Computed values

| crystal | space group | case | method | remark | result |
|---|---|---|---|---|---|
| CrTiCoSi | F-43m | - | PBEsol+SOC | - | D(E) averaged from about 0.2 eV below to about 0.2 eV above EF 1.076 states/eV per atom; maximum local spin moment 0.772 μB; highest atom-resolved orbital moment mL in absolute value 0.026 μB |
| YGaAl3N5 | Imm2 | - | revTPSS | doubtful: it includes the strain energy of another functional's geometry | enthalpy of formation -1.13 eV/atom |
| Cd2Zn3Se3Te2 | R3m | - | Stillinger-Weber (force field) | - | mean atomic volume 26.8 Å³/atom |
| NaHf2N3 | P-3m1 | -0.5% biaxial strain in the (0001) plane | PET-MAD-S 1.6 (machine-learned potential) | - | strain energy per atom 1.036 meV atom⁻¹; half-trace of the in-plane stress tensor (compression negative) -2.594 GPa |
| gallium antimonide-I | - | +1.5% (110) biaxial strain | r²SCAN | - | mean atomic volume 29.5 Å³/atom |
| HfTiMnPt | P4mm | - | r2SCAN+rVV10 | - | enthalpy of formation -0.61 eV/atom |
| BeHg3S2Se2 | Fmm2 | - | B3PW91 | - | mean atomic volume 24.3 Å³/atom |
| WIrCu | P4/nmm | - | r²SCAN | - | room-temperature resistivity 16.1 uOhm cm |
| Nb6Mn4AgPd | I4/mmm | - | SevenNet-0 (machine-learned potential) | - | bulk modulus B0 184 GPa |
| LaSeO3Cl | P21/m | - | r2SCAN+D3(BJ)-ATM | - | enthalpy of formation -2.21 eV/atom |
| TiIrGe | F-43m | - | r²SCAN | - | D(E) averaged from about 0.4 eV below to about 0.4 eV above EF 1.071 states/eV per atom; Voigt–Reuss–Hill shear modulus 44.17 GPa; E_VRH 122.3 GPa; elastic tensor component C11 227.1 GPa; elastic tensor component C12 151.5 GPa; elastic tensor component C44 49.02 GPa |
| zinc-blende aluminum antimonide | - | +0.75% (110) biaxial strain | PET-OMAD-S (machine-learned potential) | - | strain energy per atom 1.045 meV atom⁻¹; half-trace of the in-plane stress tensor (compression negative) 0.784 GPa |